{"compound": "Ta2SrS4O2", "space_group": "C2, No. 5", "method": "hybrid DFT (HSE06)", "remark": "doubtful: the cell and its end members may not have kept one structure", "enthalpy of mixing ΔH_mix from the P-31m end members SrTa2O6 and SrTa2S6 [meV/atom]": 0.286}